Simulation summary

r²SCAN+rVV10 predicts that one Hf atom on free-standing single-layer h-BN with a tetravacancy (one N and its three neighbours) where O replaces each of the 6 rim atoms (at its adsorption site) has an atoms-in-molecules (AIM) charge on Hf of 1.10 e, a local magnetic moment on the Hf atom from Hirshfeld partitioning of 0.01 Bohr magnetons, a net spin moment of 0.0 Bohr magnetons, a distance of closest approach between Hf and O atoms of 2.14 Å and a distance of closest approach between Hf and B atoms of 2.22 Å.
r²SCAN predicts that a Hf atom (bonded to 6 O at 2.02 to 2.71 Å and 1 N at 2.14 Å; bonded to the added N; 3.0 Å into the orthorhombic Hf0.5Zr0.5O2 from the electrode's outer plane that the polarization points away from) at N on O's site (1.3 Å outside the electrode's outer plane that the polarization points away from) in a stack of orthorhombic Hf0.5Zr0.5O2 sandwiched between W(001) electrodes with 6.0 additional O atoms/nm² (remark: one small model of the interface; the stack has a lower, rebuilt form) has a ground-state Bader charge of Hf of 2.67 e and a number of electrons gained by the core-ionized atom in bands within ~1 eV of E_F of 0.22.
r²SCAN gives HfB2 (space group P6/mmm) (structure type: AlB2) a q_Bader(Hf), 12-fold B-coordinated site of 1.64 e and a boron (B) Bader charge on the site next to 3 B of -0.82 e.
r²SCAN on r²SCAN+rVV10 geometries gives a Hf atom (bonded to 3 N and 5 C, and to O and F of the surface) of intact adsorbed HfCp(NMe2)3 on fluorinated monoclinic HfO2(001) with 7.6 × 10¹⁴ bridging F atoms/cm² (adsorbed at an areal density of 0.95/nm²) (remark: one of several forms of this termination; the surface is metastable, as it has a lower form) a ground-state Bader charge of Hf of 2.39 e, a QTAIM charge of Hf in the presence of the core hole, including the hole's charge of 2.33 e and a screening electrons gained by the adsorbate with the core hole (Bader count, which overstates charge transfer) of 0.23.
r²SCAN on r²SCAN+rVV10 geometries gives a Hf atom (in C6H18HfN3; bonded to 3 N, and to S of the surface) of the adsorbed product of the step S-H* + Hf(NMe2)4 → S-Hf(NMe2)3* + HNMe2 on (SH + H)/Ge(100)-(2×1) (one pair per dimer, all SH on one side of the row) (adsorbed at an areal density of 0.78/nm²) (remark: the product may have lower forms) a ground-state Bader charge of Hf of 2.24 e, a QTAIM charge of Hf in the presence of the core hole, including the hole's charge of 2.20 e and a screening electrons gained by the adsorbate with the core hole (Bader count, which overstates charge transfer) of 0.30.